Computed values

Crystal; Space group; Case; Method; Result
PdTe5; P-3m1, No. 164; -; HSE06, intrinsic part, bands filled at 300 K; "spin Hall conductivity σ_SH from the HSE06 hybrid functional 279 ħ/e S/cm; HSE06 spin Hall conductivity with spin polarization parallel to the spin current 184 ħ/e S/cm"
GaSiTe; R-3m, No. 166; -; DD-RSH-CAM with spin-orbit coupling; calculated VBM–CBM gap 1.19 eV
LaHg2; P6/mmm, No. 191; -; anisotropic Eliashberg theory in PBEsol; superconducting critical temperature T_c (anisotropic Migdal–Eliashberg) 2.4 K
Fe2TiSi; Fm-3m; (110) surface, no spin; r2SCAN+rVV10; γ_surf 3.35 J/m2
BaMgBiF; P4/nmm, No. 129; -; r2SCAN+rVV10; net magnetic moment μ 0.00 μ_B/atom
Sc2Rh3Ge5; C2/c; (001) surface; GGA-PBEsol; γ_surf 1.01 J/m2
HfTe5; Cmcm, No. 63; -; vdW-DF-cx; ΔH_f -0.42 eV per atom
Ni6AlSi; P4/mmm, No. 123; -; r²SCAN; "ρ 7.93 g/cc; energy above the lowest-energy combination of other phases -1 meV per atom; cohesive energy E_c 4.94 eV per atom; density of states at the Fermi energy 0.65 per eV per atom"
Ti3CBi; Cmcm, No. 63; -; Ziman's formula (on r2SCAN's electron-phonon coupling, with PBEsol's spin-orbit correction); d ln ρ_e-ph/dT at T = 300 K (r2SCAN, SOC-corrected where applicable) 0.385 % per K
cotunnite HfO2; Pnma, No. 62; -; r²SCAN; κ_L along the highest-κ direction at 300 K (r2SCAN, BTE) 8.72 W/(m K)
BaAg3Cd2(21-30) surface; P6/mmm, No. 191; -; r²SCAN; γ_surf 0.71 J/m2
Li2Ni3AlO6; C2, No. 5; -; r2SCAN+U; ΔH_f -1.92 eV per atom
CaCuAl4(130) surface; Cmcm, No. 63; -; r2SCAN+rVV10; WF 4.35 eV
ScNi2In2; P-3m1, No. 164; -; Meep, on r2SCAN+rVV10; "wire-grid extinction ratio (ER) at λ = 193 nm 11.6 dB; pass-axis transmittance of the wire grid at 193 nm 28 %"
Ba3CeTe7; Imm2, No. 44; -; strained cells' levels (r2SCAN, without spin-orbit coupling); electron DP constant 2.7 eV
SmPdIn; P-62m, No. 189; -; r²SCAN; B_0 90 GPa